Si2N2O (space group Cmc2_1), substitutional Ni on the Si site, charge +1, spin 5/2, about C1 symmetry, nucleus: Ni with 1 O at 1.75 Å and 3 N at 1.85 to 1.89 Å, part of the defect and with the most spin
functional: PBEsol on HSE06 geometries
remark: transition-metal guests' couplings missed their lab check; the orbital term is left out, and may be large
axial ⁶¹Ni hyperfine coupling b (A∥ = a + 2b): -3.86 MHz